DFT results

| compound | symmetry | case | theory | remark | result |
|---|---|---|---|---|---|
| hexagonal Ti₅Si₃ | P6₃/mcm | O bound to the Si vacancy, O neighboring 3 Ti, incl. Si vacancy formation, μ_O from O₂(g), μ_Si from pure Si | r2SCAN | not checked against measurements; a site further from the vacancy may bind it more | solution energy E_sol excluding zero-point energy -0.87 eV; ZPE-corrected solution energy -0.86 eV |
| dissociative attachment process e + FeF₂(CO)₂ → F + FeF(CO)₂⁻ in the gas phase | - | - | B2GP-PLYP-D3(BJ)//ωB97X-D3(BJ) | not checked against measurements | E_th (thermochemical, 0 K) 3.00 eV |